DFT (r2SCAN) gives NaLi2HgF8 (space group P2/m) a Hg 5d orbital occupancy per atom of 9.2, an occupied Hg 5d band center relative to the valence band maximum of -5.48 eV, a F 2p orbital occupancy per atom of 5.6 and an occupied F 2p band center relative to the valence band maximum of -1.80 eV.
r2SCAN+rVV10 predicts that Ba2Pd2GaAl (space group Ibam) has an imaginary dielectric function ε2 (interband only) at 0.5 eV of 58, an imaginary dielectric function ε2 (interband only) at 0.75 eV of 34, an imaginary dielectric function ε2 (interband only) at 1 eV of 23, an imaginary dielectric function ε2 (interband only) at 1.25 eV of 19, an imaginary dielectric function ε2 (interband only) at 1.5 eV of 19 and an imaginary dielectric function ε2 (interband only) at 2 eV of 14.
DFT (r2SCAN) gives Al2Ga2Ni3 (space group R-3m) a ⟨q_Bader⟩(Ni) of -1.38 e, a ⟨q_Bader⟩(Ga) of 0.21 e and a ⟨q_Bader⟩(Al) of 1.87 e.
DFT (r2SCAN) predicts that ClInO4Sb2 (space group P4/mmm) has a main component Vzz of the EFG tensor at In of -1.67 ×10²¹ V/m², an In quadrupolar asymmetry parameter ηQ of 0.00, a magnitude of the In quadrupole coupling constant of 31.1 MHz, a highest NQR transition frequency for In of 5.18 MHz, a main component Vzz of the EFG tensor at Sb of -20.4 ×10²¹ V/m² and a Sb quadrupolar asymmetry parameter ηQ of 0.00.
DFT (r2SCAN) gives B2FeMn (space group P21/m) an atomic volume of 8 Å³ per atom.
DFT (r2SCAN) predicts that C4Ti6Zn (space group Cmcm) has a N(EF) of 0.35 per eV per atom.
DFT (r2SCAN) predicts that MnPd8Sn2 (space group Immm) has a Sn 5p orbital occupancy per atom of 2.5 and a barycentre of the filled part of the Sn 5p band referenced to the Fermi energy of -3.90 eV.
DFT (r2SCAN) predicts that Cl4CuGa (space group Pna21) has a G of 6.4 GPa, a Young's modulus (Y) of 15.7 GPa, a Poisson ratio (ν) of 0.22, a calculated density of 3.00 g/cm3, a bulk modulus (K) of 8.8 GPa and a universal anisotropy factor AU of 1.0.